Calculated properties

1. monoclinic TiTeF8 (space group P21, No. 4): r2SCAN+rVV10 energy of formation -2.95 eV per atom
2. Mg2CoSe3 (space group Imm2): r2SCAN+rVV10 density 4.65 g/cm³, energy above competing phases 22 meV/atom, cohesive energy 3.85 eV/atom
3. La2CuTiO6 (space group C2/c): HSE06 calculated least direct gap 3.25 eV, density 6.33 g/cm³, energy above competing phases 75 meV/atom
4. CoSnNbO6 (space group P2): r2SCAN+U+rVV10 volume 11.1 Å³ per atom
5. hexagonal Cu5FeRh6O13 (space group P-6m2, No. 187), double counting: following, kelvin: 600: r2SCAN+DMFT at 600 K magnetic ions' share of the states at the poorer edge of the gap by DMFT, taken as 0 if there is no gap or a wide band sets it 1 %
6. rhombohedral TiVO3 (space group R3c, No. 161): HSE06 calculated band gap 1.34 eV
7. trigonal CsFe3Mo2O11 (space group P321, No. 150): r2SCAN+U shear modulus 18 GPa, Young's modulus 45 GPa
8. rhombohedral Fe3Co2Ga3 (space group R3m, No. 160): PBEsol+DMFT at 600 K with a fixed double counting, paramagnetic paramagnet's gap by DMFT 0.0 eV, largest instantaneous local moment along one axis by DMFT 2.72 μB, paramagnet's largest lasting local moment along one axis by DMFT 2.49 μB
9. ThCr2Si2-type SrCo2P2 (space group I4/mmm, No. 139): r2SCAN bulk modulus 91 GPa
10. rutile MnF2 (space group P42/mnm, No. 136): the relaxation of a second structure type (r2SCAN) calculated functional's gap in the fluorite form 3.46 eV
11. Mg4CoFe10O20 (space group C2/c): r2SCAN+U shear modulus 80 GPa, Young's modulus 210 GPa
12. triclinic Al2NbVTe6 (space group P-1, No. 2): r2SCAN+rVV10 volume 29.8 Å³ per atom
13. rhombohedral HgCd4Te5 (space group R3m, No. 160): r2SCAN+rVV10 bulk modulus 43 GPa
14. GeMoO4 (space group P-421m): r2SCAN net moment 0.00 μB per atom
15. tetragonal Ti2CrGa5 (space group P4/mmm, No. 123): r2SCAN net moment 0.00 μB per atom
16. orthorhombic YGa3N4 (space group Pca21, No. 29): r2SCAN energy of formation -0.92 eV per atom
17. orthorhombic TaBF8 (space group P212121, No. 19): r2SCAN volume 13.8 Å³ per atom
18. monoclinic NbVTe2 (space group P2/c, No. 13): r2SCAN+rVV10 shear modulus 31 GPa, Young's modulus 82 GPa
19. CsLiCl2 (space group P3121): PBE0 volume 32.4 Å³ per atom
20. Cu4MgCo5O10 (space group Pm): r2SCAN+U net moment 0.00 μB per atom
21. trigonal KAu3Te2 (space group P-3m1, No. 164): r2SCAN+rVV10 energy of formation -0.32 eV per atom
22. monoclinic LaRu3V2O14 (space group C2, No. 5): r2SCAN+U density 5.10 g/cm³, energy above competing phases 76 meV/atom
23. tetragonal Nb8Tc2O25 (space group I-4, No. 82): r2SCAN (remark: the magnetic order is undecided) net moment 0.01 μB per atom
24. orthorhombic TaWCo4B2 (space group Amm2, No. 38): r2SCAN calculated band gap 0.00 eV
25. rhombohedral Bi3RhZrIr3O14 (space group R-3m, No. 166): r2SCAN energy above competing phases 35 meV/atom, states at Fermi level 0.36 per eV per atom
26. tetragonal Be4SiC3 (space group I-4m2, No. 119), (101) surface plane: r2SCAN (remark: may be polar) surface energy 2.49 J/m²
27. monoclinic LaHfSbO5 (space group P21/c, No. 14): the learned potential PET-MAD, at its own relaxed structure and not DFT's volume in a learned potential, at its own relaxed structure 15.49 Å³ per atom, formation energy in a learned potential, at its own relaxed structures -2.994 eV per atom, energy above rivals in a learned potential, at its own relaxed structures 102 meV per atom
28. monoclinic ScSbO4 (space group P2/c, No. 13): r2SCAN density 5.48 g/cm³, energy above competing phases -87 meV/atom, cohesive energy 5.55 eV/atom
29. tetragonal SrIr2O5 (space group P42/mnm, No. 136): r2SCAN (remark: the magnetic order is undecided) largest atomic moment 0.36 μB, magnetisation 0.19 T, size of the spin polarisation at Fermi level 15 %, lead of parallel spins over the best other order 2 meV per magnetic atom
30. tetragonal CuCoSe2 (space group P-42m, No. 111): r2SCAN largest atomic moment 2.29 μB, magnetisation 0.00 T, size of the spin polarisation at Fermi level 0.00 %, lead of parallel spins over the best other order -164 meV per magnetic atom
31. orthorhombic FeB3 (space group Pmn21, No. 31): r2SCAN net moment 0.00 μB per atom
32. orthorhombic SmAgUO5 (space group Pca21, No. 29): r2SCAN density 7.96 g/cm³, energy above competing phases 16 meV/atom